compound	symmetry	system	theory	result	experiment
triclinic Rh2GeS5	#2	-	r2SCAN+rVV10	atomic volume 18.4 Å³ per atom	-
cubic K8LiV4Mn3H24	#221	(110) face	r2SCAN+rVV10	surface energy σ 0.73 J/m2	-
YZrCo4	F-43m	-	PBEsol	magnetic moment 0.00 μB per atom	-
Mn2F5	Cmcm	-	r2SCAN+U	ρ_calc 3.29 g/cm^3; E_hull (compound itself excluded from the hull) 10 meV atom⁻¹	Mn2F5 (phase not stated): density = 3.93 g/cm³ (powder, X-ray density from the cell, X-ray diffraction)